1. HfRh2Zn (Immm): r2SCAN meta-GGA a-axis length 4.401 Å, length of lattice vector b 4.403 Å, c-axis lattice parameter 6.230 Å, crystal density 12.37 g/cm³, mean nearest-neighbour (NN) spacing 2.696 Å, average distance between Zn and its 8 nearest neighbours 2.696 Å
2. trigonal Ta2TiCo9 (P-3m1), (0001) in-plane biaxial strain of -3%: r2SCAN meta-GGA a-axis length 4.913 Å, c-axis lattice parameter 6.299 Å, crystal density 11.86 g/cm³, mean nearest-neighbour (NN) spacing 2.449 Å, minimum first-shell distance around Co 2.440 Å, maximum distance from Co to its first-shell neighbors 2.563 Å
3. tetragonal Zr3C2N (I4/mmm): r2SCAN meta-GGA a-axis length 3.303 Å, c-axis lattice parameter 14.03 Å, crystal density 6.766 g/cm³, mean nearest-neighbour (NN) spacing 2.325 Å
4. tetragonal ordered Sc0.5Ga0.25Al0.25N (P4/mmm), (001) in-plane biaxial strain of -2.4%: HSE06 hybrid DFT a-axis length 2.994 Å, c-axis lattice parameter 8.872 Å, crystal density 5.065 g/cm³, mean nearest-neighbour (NN) spacing 2.118 Å, minimum first-shell distance around N 2.117 Å, maximum distance from N to its first-shell neighbors 2.294 Å
5. Ba3Fe2PbO9 (P-3m1): DFT (PBEsol) (remark: not the ground state) a-axis length 5.682 Å, c-axis lattice parameter 7.015 Å, crystal density 7.407 g/cm³, mean nearest-neighbour (NN) spacing 2.104 Å
6. monoclinic ordered Sr0.5Ca0.5YAu2Zn2 (C2/m), (001) in-plane biaxial strain of +2.4%: r2SCAN meta-GGA a-axis length 17.39 Å, length of lattice vector b 4.629 Å, c-axis lattice parameter 7.717 Å, crystal density 8.231 g/cm³, mean nearest-neighbour (NN) spacing 2.773 Å, minimum first-shell distance around Zn 2.581 Å
7. trigonal NaAgPtF6 (P312): HSE06 hybrid DFT a-axis length 5.893 Å, crystal density 5.128 g/cm³, mean nearest-neighbour (NN) spacing 2.055 Å
8. trigonal MgSnTe2 (P3m1): r2SCAN meta-GGA a-axis length 4.524 Å, c-axis lattice parameter 7.751 Å, crystal density 4.813 g/cm³, mean nearest-neighbour (NN) spacing 2.861 Å